Calculated properties

| crystal | case | functional | mean distance from C to 2 O neighbours (for the defect's C) [Å] |
|---|---|---|---|
| m-HfO2 | carbon dopant on an oxygen site next to a titanium dopant on a hafnium site, C1-symmetric defect at the 3-fold O site, q = +4 | PBEsol at r2SCAN's lattice | 1.318 |